Simulation summary

According to r²SCAN, a gold dopant on a boron site in c-BN has a d_NN(Au–N) at q = -1 of 1.95 Å, a distance of the Au atom from the lattice site, charge -1 of 0.03 Å, a d_NN(Au–N) at q = -2 of 1.97 Å and a distance of the Au atom from the lattice site, charge -2 of 0.02 Å. According to HSE, Au on In's site in wurtzite InN (P63mc) has a d_NN(Au–N) at q = +2 of 2.04 Å and a distance of the Au atom from the lattice site, charge +2 of 0.89 Å.